Calculated properties

pristine (0001) facet of α-phase Al2O3, surface Al atom (bonded to 3 O, and to O of the adsorbate; 0.2 Å above the adsorbate-free surface's top heavy atom) beside intact adsorbed acetylacetone (enol), adsorption density 0.73 nm⁻² | PBEsol ΔSCF on r2SCAN+rVV10 geometries (remark: its calibration, in a metal, may not carry over; at best metastable, as a reacted form is lower) | core-level Al 2p3/2 binding energy (from the vacuum level of the adsorbate-free surface, calibrated to one measured line) 78.97 eV